Calculated properties

Sr4Mg3Ag (P4/mmm), (110) surface, 11.4 Å film | PBEsol | work function Φ: 2.79 eV
beta-Co2As2O7 (C2/m), (110) facet, 5.0 Å film | PBEsol | work function Φ: 5.56 eV
rhombohedral AgAl6 (R-3m), (11-20) facet, 7.2 Å film | TASK | work function Φ: 3.83 eV
hexagonal CoNiCu2 (P-6m2), (11-20) facet, 3.7 Å film | HSE06 (remark: doubtful: the k-mesh, or the interpolation on it, may be too coarse) | work function Φ: 4.26 eV
orthorhombic Fe5Al6 (Immm), (001) facet, 5.9 Å film | PBEsol | work function Φ: 4.62 eV
orthorhombic NbCoP (Pnma), (100) facet, 12.1 Å film | MS-PBEl | work function Φ: 4.58 eV
hexagonal NbNi3 (P63/mmc), (0001) facet, 4.3 Å film | TASK | work function Φ: 4.55 eV
La2Zr3Zn2, (11-20) film, about 8 Å thick (on the ordered crystal's own axes), with Y for the outermost La | r2SCAN | work function Φ: 3.52 eV
La3Ti2N6 (I4/mmm), (101) surface, 7.7 Å film | HISS | work function Φ: 4.39 eV
TaPtAl (F-43m), (110) surface, 6.4 Å film | WC | work function Φ: 4.14 eV
orthorhombic Ir2Si (Pnma), (001) facet, 11.5 Å film | r2SCAN | work function Φ: 5.04 eV
scheelite ErVO4, (001) facet, 8.3 Å film | PBEsol (remark: doubtful: the run may have ended in a false, metastable or unconverged electronic or spin state) | work function Φ: 6.56 eV
orthorhombic La3GeS2 (Immm), (001) facet, 18.8 Å film | PBEsol | work function Φ: 2.32 eV
ScTaGa (P4/nmm), (001) surface, 14.9 Å film | r2SCAN+D3(BJ)-ATM | work function Φ: 3.57 eV
TlInSe, (100)-oriented film, about 11 Å thick (on the ordered crystal's own axes) | LDA | work function Φ: 3.86 eV
monoclinic Mg3Pt7 (C2/m), (100) facet, 20.8 Å film | TASK | work function Φ: 3.61 eV
NbWMo4 (Cmm2), (100) surface, 7.9 Å film | HSE06 | work function Φ: 3.86 eV
tetragonal Ru4AuAl5 (P4/mmm), (110) facet, 6.4 Å film | LDA | work function Φ: 4.95 eV
MnPtCuAl, (110)-oriented film, about 11 Å thick | vdW-DF-cx | work function Φ: 4.55 eV
CaYCu2Ge2 (P-3m1), (11-20) surface, 6.3 Å film | r2SCAN+SOC | work function Φ: 4.10 eV
Au3Ag3In2 (P3m1), (11-20) surface, 4.4 Å film | PBEsol | work function Φ: 4.60 eV
monoclinic AuSnAs (C2), (100) facet, 16.7 Å film | OFR2 | work function Φ: 4.85 eV
rhombohedral Au2GeSb (R-3m), (11-20) facet, 5.9 Å film | r2SCAN+SOC | work function Φ: 4.76 eV
tetragonal Ba4In2O (I41/amd), (001) facet, 7.6 Å film | PBEsol | work function Φ: 2.48 eV
Ca3Al2Si2 (Immm), (010) surface, 6.7 Å film | r2SCAN | work function Φ: 3.49 eV
monoclinic Fe2P2O7 (C2/m), (010) facet, 8.0 Å film | optB88-vdW | work function Φ: 4.47 eV
tetragonal ZrPS (P4/nmm), (100) facet, 5.3 Å film | r2SCAN | work function Φ: 4.04 eV
tetragonal Y4RuCu3 (P4/mmm), (110) facet, 12.0 Å film | r2SCAN | work function Φ: 3.38 eV
trigonal Cr2PdTe6 (P-31m), freestanding sheet, 2 layers | MS-B86bl | work function Φ: 4.96 eV
tetragonal Ti3Te2 (I4/mmm), freestanding sheet, 1 layer | vdW-DF-cx | work function Φ: 4.22 eV
tetragonal TiMoC (I41md), (110) facet, 7.5 Å film | LDA | work function Φ: 3.86 eV
tetragonal PtCu4 (I4/mmm), (110) facet, 7.7 Å film | SG4 | work function Φ: 4.85 eV